Ra4Zr3TiO12 (#123) was studied in r2SCAN, where its bulk modulus equals 162 GPa.